## ScCu₅Au₄ (C2/m, monoclinic)
r²SCAN results
average distance from the Sc site to its 12 nearest neighbors: 2.773 Å